DFT results

When SrTiO3 perovskite (pseudomorphic (111) layer, equibiaxial strain -0.5%, crystal symmetry P1) is calculated with GGA-PBEsol (remark: not checked against measurements; its symmetry isn't settled), the strain energy with respect to the stress-free structure is 2.4 meV per formula unit and the average biaxial stress (+ tensile, − compressive) is -1.5 GPa. We ran GGA-PBEsol on rutile TiO2 ((110) film strained 25% of the way to the lattice of SnO2, space group Ima2) (remark: not checked against measurements) and found that its strain energy with respect to the stress-free structure is 25.6 meV per formula unit, its average biaxial stress (+ tensile, − compressive) is 6.7 GPa, its in-plane lattice-mismatch strain via basal parameter a (negative if compressive) is 0.96 % and its in-plane lattice-mismatch strain via c (negative if compressive) is 2.32 %. When the 4-formula-unit SrTiO3 perovskite supercell with 1 La substituted for Sr and 1 Al for Ti (lowest-energy configuration found, (110) film under 0% biaxial strain, space group P1) is calculated with GGA-PBEsol (remark: not checked against measurements; for one orientation of the dopants), the strain energy with respect to the stress-free structure is 1.9 meV per formula unit and the average biaxial stress (+ tensile, − compressive) is -0.7 GPa. We ran r2SCAN+rVV10 on CaTiO3 perovskite (P21/m film, (001) orientation, epitaxially clamped to SrVO3) (remark: not checked against measurements) and found that its strain energy with respect to the stress-free structure is 1.3 meV per formula unit, its average biaxial stress (+ tensile, − compressive) is 1.1 GPa and its epitaxial strain (biaxial, positive if tensile) is 0.25 %. We ran GGA-PBEsol on a rutile TiO2 supercell (8 formula units) containing 1 interstitial H plus 1 Al substituting for Ti (lowest-energy configuration found, (001) film under -2% biaxial strain, space group P1) (remark: not checked against measurements) and found that its strain energy with respect to the stress-free structure is 25.8 meV per formula unit and its average biaxial stress (+ tensile, − compressive) is -6.9 GPa. When rutile TiO2 with 2 Y for Ti and 1 O vacancy in 8 formula units (lowest arrangement found, (110) film clamped to the lattice of RuO2, space group Cm) is calculated with DFT-LDA (remark: not checked against measurements; the rutile cell is partly reconstructed; for one orientation of the dopants), the strain energy with respect to the stress-free structure is 54.6 meV per formula unit, the average biaxial stress (+ tensile, − compressive) is -3.1 GPa, the in-plane lattice-mismatch strain via basal parameter a (negative if compressive) is -5.65 % and the in-plane lattice-mismatch strain via c (negative if compressive) is -0.73 %. When perovskite SrTiO3 ((110) film clamped to the lattice of LaNiO3, space group Imm2) is calculated with r2SCAN+rVV10 (remark: not checked against measurements), the strain energy with respect to the stress-free structure is 72.6 meV per formula unit, the average biaxial stress (+ tensile, − compressive) is -9.0 GPa and the epitaxial strain (biaxial, positive if tensile) is -2.35 %. We ran DFT-LDA on BaTiO3 perovskite (strained (001) film, lattice-matched in plane to SrMoO3, space group No. 8, Cm) (remark: not checked against measurements) and found that its strain energy with respect to the stress-free structure is 3.0 meV per formula unit, its average biaxial stress (+ tensile, − compressive) is -1.2 GPa and its epitaxial strain (biaxial, positive if tensile) is -0.73 %. When TiO2 (rutile phase, 8-f.u. supercell, 1 Ti replaced with Hf) (P-1 film, (101) orientation, epitaxially clamped to RuO2) is calculated with GGA-PBEsol (remark: not checked against measurements; for one orientation of the dopants), the strain energy with respect to the stress-free structure is 40.4 meV per formula unit, the average biaxial stress (+ tensile, − compressive) is -8.5 GPa, the in-plane lattice-mismatch strain via basal parameter a (negative if compressive) is -3.56 % and the in-plane lattice-mismatch strain via c (negative if compressive) is 3.94 %. We ran GGA-PBEsol on rutile-phase TiO2 containing 2 Y in place of Ti and 1 vacant O site per 8 formula units ((110) film, biaxial strain ε = -2%, minimum-energy configuration among those sampled, Cm space group) (remark: not checked against measurements; for one orientation of the dopants; its symmetry isn't settled) and found that its strain energy with respect to the stress-free structure is 34.1 meV per formula unit and its average biaxial stress (+ tensile, − compressive) is -6.2 GPa. We ran DFT-LDA on rutile TiO2 with 1 Zr for Ti in 8 formula units ((110) film clamped to the lattice of RuO2, space group C2) (remark: not checked against measurements; functionals give different space groups; for one orientation of the dopants) and found that its strain energy with respect to the stress-free structure is 73.2 meV per formula unit, its average biaxial stress (+ tensile, − compressive) is 1.3 GPa, its in-plane lattice-mismatch strain via basal parameter a (negative if compressive) is -3.46 % and its in-plane lattice-mismatch strain via c (negative if compressive) is 3.96 %. We ran GGA-PBEsol on Zr-doped anatase TiO2 (1 Zr replacing Ti per 8 f.u.) (pseudomorphic (101) layer, equibiaxial strain +2%, crystal symmetry P1) (remark: not checked against measurements) and found that its strain energy with respect to the stress-free structure is 22.7 meV per formula unit and its average biaxial stress (+ tensile, − compressive) is 5.0 GPa. When rutile TiO2 ((100) film at +0.5% biaxial strain, space group Pnnm) is calculated with DFT-LDA (remark: not checked against measurements), the strain energy with respect to the stress-free structure is 1.6 meV per formula unit and the average biaxial stress (+ tensile, − compressive) is 1.6 GPa. We ran GGA-PBEsol on rock-salt MgO with 1 Be for Mg in 16 formula units ((111) film at -2% biaxial strain, space group Cm) (remark: not checked against measurements) and found that its strain energy with respect to the stress-free structure is 14.6 meV per formula unit and its average biaxial stress (+ tensile, − compressive) is -7.3 GPa. We ran r2SCAN+rVV10 on rutile-phase TiO2 containing 2 Al in place of Ti and 1 vacant O site per 16 formula units (lowest arrangement found, (101) film at 0% biaxial strain, space group Fmm2) (remark: not checked against measurements; functionals give different space groups; for one orientation of the dopants) and found that its strain energy with respect to the stress-free structure is 0.0 meV per formula unit and its average biaxial stress (+ tensile, − compressive) is 0.0 GPa. When rutile TiO2 ((110) film clamped to the lattice of WO2, space group Imma) is calculated with GGA-PBEsol (remark: not checked against measurements), the strain energy with respect to the stress-free structure is 166.8 meV per formula unit, the average biaxial stress (+ tensile, − compressive) is -8.6 GPa, the in-plane lattice-mismatch strain via basal parameter a (negative if compressive) is 6.46 % and the in-plane lattice-mismatch strain via c (negative if compressive) is -5.80 %. When SrTiO3 (perovskite, 8 f.u. cell, 4 Ca in place of Sr) (one quasi-random cell, (001) film at -2% biaxial strain, space group P42mc) is calculated with GGA-PBEsol (remark: not checked against measurements; the perovskite cell's tilts and polarity may come from its cation order; for one orientation of the dopants), the strain energy with respect to the stress-free structure is 39.3 meV per formula unit. We ran DFT-LDA on rutile-phase TiO2 containing 2 Ga in place of Ti and 1 vacant O site per 8 formula units (lowest-energy configuration found, (001) film under +2% biaxial strain, space group P1) (remark: not checked against measurements) and found that its strain energy with respect to the stress-free structure is 23.3 meV per formula unit and its average biaxial stress (+ tensile, − compressive) is 5.8 GPa. We ran DFT-LDA on the Ruddlesden-Popper form of Ca3Zr2O7 ((001) film at +2% biaxial strain, space group Cmc21) (remark: not checked against measurements) and found that its strain energy with respect to the stress-free structure is 140.2 meV per formula unit and its average biaxial stress (+ tensile, − compressive) is 5.4 GPa.